DFT results

rhombohedral ordered LiTa0.5Nb0.5O3 (No. 146), neutral Li vacancy (site 2 of 2), supercell of 40 atoms by PBE → net spin magnetization integrated over the cell 1 Bohr magnetons, maximum local spin moment 0.078 Bohr magnetons
rhombohedral NiS2O8 (No. 146), Cl dopant on an O site (site 4 of 8), sublattice concentration 1/24 by optB88-vdW+U → net spin magnetization integrated over the cell 1 Bohr magnetons, maximum local spin moment 1.673 Bohr magnetons
monoclinic Ca2GeO4 (No. 14), Cl dopant on an O site (site 2 of 4), sublattice concentration 1/16 by PW91 → net spin magnetization integrated over the cell 1 Bohr magnetons, maximum local spin moment 0.275 Bohr magnetons
β-Si3N4, Ge dopant on a N site (site 1 of 2), sublattice concentration 1/16 by PBEsol (remark: doubtful) → net spin magnetization integrated over the cell 0.500 Bohr magnetons, maximum local spin moment 0.085 Bohr magnetons
hexagonal SrHfCu10 (No. 191), neutral Cu vacancy (site 3 of 3), supercell of 36 atoms by PBEsol (remark: doubtful) → net spin magnetization integrated over the cell 0.003 Bohr magnetons, maximum local spin moment 0.000 Bohr magnetons
tetragonal HfSi5N8 (No. 82), neutral N vacancy (next to 3 Si), supercell of 28 atoms by LDA → net spin magnetization integrated over the cell 0.992 Bohr magnetons, maximum local spin moment 0.371 Bohr magnetons
rhombohedral ordered Ga1.5Al0.5O3 (No. 146), neutral Ga vacancy (site 3 of 3), supercell of 40 atoms by PBE+D3(BJ) → net spin magnetization integrated over the cell 3 Bohr magnetons, maximum local spin moment 0.346 Bohr magnetons
SnSi4C5 (R3m), neutral H interstitial, 30-atom cell by AM05 (remark: doubtful) → net spin magnetization integrated over the cell 0.114 Bohr magnetons, maximum local spin moment 0.011 Bohr magnetons
BiSb3Te6, neutral Sb vacancy (site 2 of 3) in a sheet, supercell of 20 atoms by AM05 (remark: doubtful: the moment doesn't fit the electron count, so bands are partly filled on this k-mesh) → net spin magnetization integrated over the cell 0.864 Bohr magnetons, maximum local spin moment 0.258 Bohr magnetons
monoclinic BeCl2 (No. 15), S dopant on a Cl site, sublattice concentration 1/20 by rev-vdW-DF2 (remark: doubtful: it relaxed to a cell whose proportions differ from the given one's by over 8%) → net spin magnetization integrated over the cell 1 Bohr magnetons, maximum local spin moment 0.497 Bohr magnetons
CuAu-I ordered InGaAs2 (P-4m2), neutral In vacancy, 32-atom cell by PBEsol (remark: doubtful: the moment doesn't fit the electron count, so bands are partly filled on this k-mesh) → net spin magnetization integrated over the cell 0.855 Bohr magnetons, maximum local spin moment 0.054 Bohr magnetons
InS, P substituting for S in a sheet, 25% P by PBEsol (remark: doubtful) → net spin magnetization integrated over the cell 0.361 Bohr magnetons, maximum local spin moment 0.067 Bohr magnetons